Computed values

formula & space group & system & theory & distance between W and its nearest neighbor N in the +3 charge state [Å] & tungsten displacement from the lattice site in the +3 charge state [Å] & distance between W and its nearest neighbor N in the +2 charge state [Å] & tungsten displacement from the lattice site in the +2 charge state [Å] & distance between W and its nearest neighbor N in the +1 charge state [Å] & tungsten displacement from the lattice site in the +1 charge state [Å] \\
\hline
zinc-blende BN & - & substitutional tungsten on the boron site (W$_{B}$) & DD-RSH-CAM & 1.80 & 0.04 & 1.83 & 0.03 & 1.86 & 0.02 \\
Al7 B1 N8 & Cm, #8 & substitutional tungsten on the aluminum site (W$_{Al}$), ordered-alloy cell, site 4b, N coordination number 4, mean interatomic distance to these N atoms 1.90 Å & DFT-HSE06 & 1.81 & 0.13 & 1.81 & 0.16 & 1.92 & 0.21 \\